At the r²SCAN level, palladium tin bismuth arsenide (Pd7SnBi2As2) in I4/mmm shows a reflectivity for light of wavelength 450 nm of 63 %, a reflectivity for light of wavelength 550 nm of 69 %, a reflectivity for light of wavelength 633 nm of 71 % and a reflectivity for light of wavelength 650 nm of 70 %.
At the r²SCAN level, the Ti-W compound TiW in Pmmn shows a reflectivity for light of wavelength 450 nm of 50 %, a reflectivity for light of wavelength 550 nm of 52 %, a reflectivity for light of wavelength 633 nm of 54 % and a reflectivity for light of wavelength 650 nm of 55 %.